Computed values

A (100)-oriented surface of A15 V3Au in No. 223 (top layer V2Au, then V and, on the other side, top layer V, then V2Au) was studied in r²SCAN, where its average surface energy of the two slab faces equals 2.35 J/m² and its half the trace of the mean surface stress tensor (tensile positive) equals 1.0 N/m.
Within r²SCAN, a (11-20)-oriented surface of rhombohedral LaMoN3 in No. 161 (top layer a half layer of N, then a half layer of N and N) is found to have a specific surface energy of 1.20 J/m².
Within r2SCAN with HSE06 band edges, Pb_{Bi} in monoclinic Ba2Bi2O5 in No. 14 (in the growth limit that most favours this defect) is found to have a defect formation enthalpy with the Fermi energy at midgap of 0.15 eV.
A (010)-oriented surface of monoclinic ZrSnF6 in No. 13 (top layer Sn, then 2 F, from the bulk band edges) was studied in HSE, where its conduction band minimum below the vacuum level equals 1.70 eV.
Within r²SCAN, a (100)-oriented surface of triclinic Cu2InAlSeS3 in No. 1 (top layer S, then In, from the bulk band edges) is found to have a conduction band minimum below the vacuum level of 4.41 eV.
A (101)-oriented surface of tetragonal CrPd5As in No. 123 (top layer a half layer of Pd, then Pd and Pd) was studied in r²SCAN, where its local magnetic moment of the topmost Cr atoms equals 3.49 μ_B.
V_{O} in scheelite strontium tungstate was studied in r2SCAN with HSE06 band edges (remark: further charges may be stable), where its (2+/+) level relative to the valence band maximum equals 2.42 eV, its (2+/+) level's depth below the conduction band minimum equals 3.63 eV, its (+/0) level relative to the valence band maximum equals 3.45 eV and its (+/0) level's depth below the conduction band minimum equals 2.59 eV.
Within HSE, a (110)-oriented surface of tetragonal FeTiTaO6 in No. 102 (top layer 3 O, then Fe2Ti2Ta2O6, from the bulk band edges) is found to have a conduction band minimum below the vacuum level of 4.97 eV.
Within DD-RSH-CAM, B_{As} in monoclinic K3BAs2 in No. 15 is found to have a (0/-) level relative to the valence band maximum of 2.01 eV and a (0/-) level's depth below the conduction band minimum of 0.79 eV.
N on S's site in Bi3In5S12 in C2/m (site 4i at 0.19 0 0.35, in the growth that favours it most) was studied in r2SCAN with HSE06 band edges, where its formation energy (charge +3, Fermi level at VBM) equals 0.36 eV, its formation energy (charge +2, Fermi level at VBM) equals 1.50 eV, its formation energy (charge +1, Fermi level at VBM) equals 2.28 eV, its formation energy (charge 0, Fermi level at VBM) equals 3.24 eV and its formation energy (charge -1, Fermi level at VBM) equals 3.80 eV.
Within r²SCAN, a (010)-oriented surface of monoclinic InPO4·2H2O (top layer H (out of OH2), then a half layer of O, OH (out of OH2) and PO) is found to have an occupied surface-state energy relative to the VBM of 0.23 eV and an isotropic part of the surface stress tensor (positive for tension) of -0.2 N/m.
Within r²SCAN, a (110)-oriented surface of tetragonal Li2Sn5 in No. 127 (top layer 2 Sn, then Li) is found to have a vacuum work function of 3.95 eV.
Within r2SCAN+rVV10 with HSE06 band edges, V_{In} in monoclinic AgInTeS in No. 9 (remark: further charges may be stable) is found to have a (+/0) level relative to the valence band maximum of 0.37 eV, a (+/0) level's depth below the conduction band minimum of 0.78 eV, a (0/-) level relative to the valence band maximum of 0.37 eV, a (0/-) level's depth below the conduction band minimum of 0.78 eV, a (-/2-) level relative to the valence band maximum of 0.78 eV and a (-/2-) level's depth below the conduction band minimum of 0.37 eV.
N on O's site in Hf3TiO8 in P-1 (site 2i at 0.04 0.03 0.62) was studied in HSE (remark: further charges may be stable), where its (3+/+) level relative to the valence band maximum equals 1.51 eV, its (3+/+) level's depth below the conduction band minimum equals 3.16 eV, its (+/-) level relative to the valence band maximum equals 1.76 eV and its (+/-) level's depth below the conduction band minimum equals 2.91 eV.
Within r2SCAN with HSE06 band edges, interstitial Si in BaSi4O9 in P321 (in the growth that favours it most) is found to have a formation energy (charge -2, Fermi level at VBM) of 16.51 eV.
N_{Ga} in cubic ordered In0.25Ga0.75N in No. 215 (chemical potentials set by the host's decomposition products) was studied in r2SCAN with HSE06 band edges, where its formation energy (charge +2, Fermi level at VBM) equals 4.70 eV, its formation energy (charge +1, Fermi level at VBM) equals 5.71 eV, its formation energy (charge 0, Fermi level at VBM) equals 6.54 eV and its formation energy (charge -1, Fermi level at VBM) equals 8.52 eV.
Within r2SCAN+rVV10, a (110)-oriented surface of tetragonal ordered Ga0.5Al0.5Sb in No. 122 (top layer GaAlSb2, then GaAlSb2) is found to have a specific surface energy of 0.73 J/m².
V_{O} in ferroelectric lithium tantalate was studied in r2SCAN with HSE06 band edges (remark: further charges may be stable), where its zero-phonon line energy E_ZPL for capture of a hole by the defect with charge +1 equals 4.23 eV, its relaxation energy E_rel (hole capture, initial charge +1) equals 1.21 eV, its mean phonon energy Eph for capture of a hole by the +1 charge state equals 58 meV, its lower bound on the Huang–Rhys factor S for hole capture in charge state +1 equals 20.8, its classical barrier ΔEb for non-radiative hole capture in the +1 charge state equals 1.87 eV and its peak emission energy Eem for hole capture at charge +1 (if radiative) equals 3.02 eV.
A (010)-oriented surface of orthorhombic ScPdGa2 in No. 63 (top layer Pd, then 2 Ga) was studied in r²SCAN, where its vacuum work function equals 4.53 eV.
N_{O} in triclinic calcium metagermanate (CaGeO3) in No. 2 (on the 2i (0.2, 0.98, 0.38) site) was studied in r2SCAN with HSE06 band edges (remark: further charges may be stable), where its full width at half maximum of the emission band at 300 K for electron capture at charge 0 equals 0.71 eV.
A (010)-oriented surface of monoclinic IrSb2 in No. 14 (top layer Sb, then Ir, from the bulk band edges) was studied in HSE, where its conduction band minimum below the vacuum level equals 4.40 eV.
Within r2SCAN with HSE06 band edges, Co on Ta's site in Ba2InTaO6 in Fm-3m is found to have a no. of unpaired e⁻ (charge +3) of 3, a no. of unpaired e⁻ (charge +1) of 3, a no. of unpaired e⁻ (charge 0) of 2, a no. of unpaired e⁻ (charge -1) of 1, a no. of unpaired e⁻ (charge -3) of 3 and a no. of unpaired e⁻ (charge -4) of 2.
The (110) surface of Ta2Co in I4/mcm (ending in 2 Ta over Ta) was studied in r²SCAN, where its vacuum work function equals 3.85 eV.
A (01-1)-oriented surface of triclinic In2O(PO4) in No. 2 (top layer O, then O and In) was studied in r²SCAN, where its out-of-plane displacement of outer oxygen atoms (positive away from the slab centre) equals 0.01 Å.
Within HSE, Al_{Zn} in orthorhombic BaZn2As2 (Wyckoff 4c, x = 0.05, y = 0.25, z = 0.62) (remark: further charges may be stable) is found to have a (+/0) level relative to the valence band maximum of 0.78 eV and a (+/0) level's depth below the conduction band minimum of 0.00 eV.
Within r2SCAN+rVV10, the (0001) surface of W3Se2S4 in P3m1 (ending in S over W, S, S, W, S and Se, from the bulk band edges) is found to have an ionization energy of 5.31 eV.
A (1-10)-oriented surface of triclinic C2H5KN3O3PS2 in No. 2 (top layer S, then a half layer of H and HN) was studied in r2SCAN+rVV10, where its isotropic part of the surface stress tensor (positive for tension) equals 0.1 N/m.
O_{N} in orthorhombic Ca4MgSi2N6 in No. 70 (Wyckoff position 32h (0.09, 0.37, 0.45), at the chemical potential limit most favourable to the defect) was studied in r2SCAN with HSE06 band edges (remark: further charges may be stable), where its formation energy (charge +1, Fermi level at VBM) equals -1.23 eV and its formation energy (charge -1, Fermi level at VBM) equals 6.14 eV.
Within r2SCAN with HSE06 band edges, N on O's site in Li3SbO4 in P2/c (site 4g at 0.28 0.4 0.51, in the growth that favours it most) is found to have a defect formation enthalpy with the Fermi energy at midgap of 2.91 eV.
Within r2SCAN with HSE06 band edges, O_{i} in rutile hafnium oxide is found to have a (0/2-) level relative to the valence band maximum of 2.13 eV and a (0/2-) level's depth below the conduction band minimum of 3.51 eV.
F_{O} in tetragonal Sr6Al7O16F in No. 122 (on the 16e position, fractional coordinates 0.07, 0.19, 0.31) was studied in HSE, where its (+/-) level relative to the valence band maximum equals 4.89 eV and its (+/-) level's depth below the conduction band minimum equals 0.37 eV.
A (001)-oriented surface of monoclinic YSc2In3Se6 in No. 12 (top layer a half layer of In, then 3 Se, from the bulk band edges) was studied in r2SCAN+rVV10, where its ionization energy equals 3.70 eV.